Calculated properties

Within GFN1-xTB (tight binding), silicon carbide (SiC) (space group Cm, #8) is found to have an alloy formation energy referenced to the C2/m phases of silicon and carbon of 120.6 meV per atom.